Calculated properties

Q: What does LAK on r2SCAN geometries give for an O atom (bonded to 3 Ga; 2.67 Å from the defect) (the lower in coupling of 2 such) at an O vacancy holding two H (charge +2; as one H on metal and a hydroxyl; the missing O was bonded to 3 Ga; nearest metals Ga at 1.8 Å, Ga at 1.8 Å, Ga at 2.5 Å, Ga at 3.3 Å and Ga at 3.4 Å) in amorphous gallium-zinc oxide (5:1 Ga:Zn) (remark: such values missed their lab check; a learned potential made the glass; the sign means little, as η is near 1)?
A: The nuclear quadrupole coupling constant C_Q of ¹⁷O is -3.34 MHz.

Task: estimate the DLPNO-CCSD(T)/CBS//B3LYP-D4 plus ωB97M-V/SMD solvation result for the scission of the Si-N bond of Si(OH)₃-NH₂ (a Si3N4 model cluster) by HF₂⁻ in aqueous solution (2 additional explicit water molecules, 1 M etchant, associative mechanism) (remark: this method missed its lab check).
Answer: Gibbs energy change ΔG for forming the prereaction complex from the separated reactants at 25 °C 19.9 kJ mol⁻¹, ΔG‡(TS1) vs. separated reactants (Si–F formation, 25 °C) 46.7 kJ mol⁻¹, Gibbs free energy change for forming the intermediate adduct from the separated reactants at 25 °C -25.7 kJ mol⁻¹, ΔG‡(TS2) with respect to the separated reactants for Si–N bond scission at 25 °C -11.3 kJ mol⁻¹ and Gibbs energy ΔG of the post-reactive complex relative to the reactants at infinite separation (25 °C) -36.3 kJ mol⁻¹

Task: estimate the HSE06 result for gold on the aluminum site in AlN (spin magnetic moments of 1 and 0 μB in charge states -1 and -2, respectively) (remark: such energies were too low in their lab check).
Answer: classical (Franck-Condon) emission energy for radiative electron capture at charge -1 2.13 eV, optical ionization energy (vertical) for electron detrapping from charge -2 3.50 eV, vertical emission energy for radiative hole capture at charge state -2 2.09 eV and E_abs for hole photoemission to the valence band from q = -1 (vertical) 3.46 eV

Q: What does r2SCAN + T-matrix give for the magnesium interstitial in cubic diamond (C) (charge state q = 0) (remark: not checked against measurements)?
A: The f_res,min from the phonon scattering phase shifts, sharp or broad resonance is 8.2 THz.

Task: estimate the r2SCAN+rVV10 result for the reaction Si-O + HBr → Si-Br + H-O of one molecule with one Si-O bond in amorphous Si₃₆O₇₅H₆ cell representing SiO₂ with one OH per six silicon atoms (transition-state structure at one low-product-energy Si–O bond of 1.61 Å, attacked Si with 4 O neighbours, leaving O with 2 Si neighbours, bond angle 141° to it at the leaving O) (remark: the glass is a bond-switching model).
Answer: Bader atomic charge Q of the attacked silicon centre 3.19 e, Bader effective charge of the departing O atom -1.57 e, atoms-in-molecules (AIM) net charge of the molecule's bromine -0.64 e and QTAIM charge of the transferred H atom 0.64 e

Q: What does HISS give for an N vacancy in the near-interface region of Si₃N₄ on polar-face Al₀.₂₅Ga₀.₇₅N (5.0 Å into the a-Si₃N₄ layer from interface 1 with the (0001) metal face of Al₀.₂₅Ga₀.₇₅N, bonded to 3 Si) (remark: one site in one model; shallow levels aren't counted; includes a wider rearrangement of the stack; its rebonding leaves an atom further out short of a bond)?
A: The preferred charge state in the p-type limit (Fermi level at the Al₀.₂₅Ga₀.₇₅N VBM) is 3 e and the equilibrium charge state with E_F at the conduction band edge of Al₀.₂₅Ga₀.₇₅N is -1 e.

Task: estimate the RPBE on rescaled r2SCAN geometries result for a free-standing (0001) slab, 3.94 nm thick, of Ti in P6₃/mmc, no. 194 (conduction along [1-100] at 300 K, 17 atomic planes thick) (remark: not checked against measurements; functionals differ widely on its moments).
Answer: ballistic conductance per unit width for a Fermi level shift of -0.2 eV 28.4 G₀/nm, ballistic conductance per unit width for a Fermi level shift of -0.1 eV 28.0 G₀/nm, ballistic conductance per unit width for a Fermi level shift of +0.1 eV 37.8 G₀/nm and ballistic conductance per unit width for a Fermi level shift of +0.2 eV 50.3 G₀/nm

Task: estimate the r2SCAN+rVV10 result for the band of the rock of CH3 bonded to N (mixed with the antisymmetric deformation of CH3 bonded to N; the highest in wavenumber of 4 such; 2 modes per cell) at the reacting site after the step N-H* + Hf(NMe2)4 → N-Hf(NMe2)3* + HNMe2 on amorphous Si3N4 with 4.3 NH2 and 4.3 NH per nm² (1.2 nm² cell) (remark: such values missed their lab check in r2SCAN+rVV10; one small patch, and a learned potential made the glass; the product may have lower forms).
Answer: harmonic wavenumber of the lowest mode in the band 1267 cm⁻¹, ν̃_harm of the band's highest-wavenumber component 1279 cm⁻¹, ω_harm for an E-field along the surface normal 1270 cm⁻¹ and harmonic wavenumber for an electric field parallel to the surface 1276 cm⁻¹

Q: What does rev-vdW-DF2 give for the reaction N2O* → N2* + O* on Ir(111) precovered with 7.8 Cl per nm² (1.03 nm² cell) (remark: the layer rearranges into a higher form than its reference, and a lower one may exist; the search may have missed a lower arrangement of the layer)?
A: The length of the breaking N-O bond in the transition state is 1.46 Å, the imaginary frequency of the transition state (magnitude, rigid slab) is 301 cm⁻¹, the net adsorbate charge at the transition state from Bader analysis is -0.64 e and the ΔE_ZPE‡ for the forward reaction is -0.06 eV.

Q: What does transition-state theory with Eckart tunneling on PW6B95-D3(BJ)//ωB97X-D3(BJ) give for the gas-phase reaction MoH2Cp2 + cyclo[CH2SiH2CH2SiH2] → MoH(CH2SiH2CH2SiH3)Cp2 (second reactant: a molecular model of a carbosilane ring of two Si; surface modeled: a low-k organosilicate) (remark: not checked against measurements)?
A: The log10 of the high-pressure-limit rate constant (cm³ molecule⁻¹ s⁻¹) at 100 °C is -46.8, the log10 of the high-pressure-limit rate constant (cm³ molecule⁻¹ s⁻¹) at 200 °C is -39.9, the log10 of the high-pressure-limit rate constant (cm³ molecule⁻¹ s⁻¹) at 300 °C is -35.4 and the log10 of the high-pressure-limit rate constant (cm³ molecule⁻¹ s⁻¹) at 400 °C is -32.3.

Task: estimate the LDA result for ZrO₂ + 3.12 at.% Zn + 3.12 at.% W (cation basis), orthorhombic Pbca, antipolar (no applied stress, one SQS realization with cell contents Zr₃₀ZnWO₆₄) (remark: not checked against measurements).
Answer: shortest lattice parameter of the pseudocubic cell 4.978 Å, intermediate-length cell edge in the pseudocubic setting 5.024 Å and max(a_pc, b_pc, c_pc) 5.199 Å

Q: What does r2SCAN give for an O atom (bonded to 3 In and 1 Ga; 2.47 Å from the defect) at an O vacancy with one H 2.8 Å away (charge -1; as H on metal; the missing O was bonded to 3 In; the metals nearest to the vacant site are In at 1.6 Å, In at 1.8 Å, In at 2.3 Å, In at 3.2 Å and Ga at 3.6 Å) in amorphous oxide with a metal composition of In:Ga:Zn = 3:1:1 (remark: not checked against measurements; a learned potential made the glass; it may ionize in a larger cell; metals trap two of the electrons, and in HSE06 such forms are almost never as stable as charge +1; without the cell's charged background, about 0.2 eV higher per unit of positive charge; with the core hole its sign may differ)?
A: The O 1s XPS binding energy shift (initial-state approximation) referenced to the mean of all O sites in the defect-free film is 0.36 eV and the initial-state oxygen 1s core-electron binding energy minus that of the same atom without the defect is -0.05 eV.